First-principles data

BaSrTe$_{2}$ (space group R3m), (11$\bar{2}$0) surface plane, 4.7 Å thick film by HISS => computed E$_{g}$^dir 2.757 eV
MgCd$_{2}$Zn$_{2}$Se$_{5}$ (space group R3m), (11$\bar{2}$0) surface plane, 8.3 Å thick film by r²SCAN => computed band gap 2.19 eV
Zr3Nb3Au2 (space group R32) by N12-SX => computed band gap 0.00 eV
NaCl-type SrS by SG4 => mean clamped-ion dielectric constant 4.812, direction-averaged n(0) 2.194, optical anisotropy Δn (n$_{e}$ − n$_{o}$) 0.000 [experiment: electronic permittivity 4.36 (rock-salt), refractive index 2.107 (B1, at 589 nm)]
Cs$_{2}$MnCl$_{4}$Br$_{2}$ (space group I4/mmm) by GGA-PBEsol (remark: doubtful) => harmonic mean of the directional hole effective masses 1.409 m0
KNa$_{2}$AsS$_{4}$ (space group I$\bar{4}$2m) by r²SCAN => lattice parameter a 7.136 Å, unit cell dimension c 8.164 Å
In$_{6}$Ga$_{2}$TeSe$_{7}$, neutral point defect Ga$_{\mathrm{Se}}$ (site 4 of 7) in a sheet, 32-atom host supercell by r²SCAN (remark: doubtful) => vacuum work function 5.02 eV
Mo$_{2}$ReSnS$_{8}$ (space group Cm), point defect Sb$_{\mathrm{Mo}}$, 1 out of 4 by HSE => near-Fermi-level density of states (DOS, window half-width ≈ 0.4 eV) 0.152 states/eV per atom
MgB$_{2}$, film with its surfaces parallel to the (10$\bar{1}$1) planes, thickness of about 11 Å, with substitution of the outermost Mg by Sc by DFT-LDA => computed band gap 0.00 eV
Ta12MoW5 (space group P-1), close pair by EAM (force field) => pair association energy (negative favors association) -0.010 eV
Ga$_{3}$AlAs$_{2}$Sb$_{2}$ (space group Amm2), point defect Ge$_{\mathrm{As}}$ (next to 2 Al and 2 Ga), dopant: Ge, 12.5% by GGA-PBEsol => computed gap between the highest occupied and lowest unoccupied levels 0.000 eV
FePt2 (space group I4/mmm), (110) surface, 9.6 Å film by HSEsol (remark: doubtful: it includes the strain energy of another functional's geometry) => surface energy per unit area 2.27 J m⁻²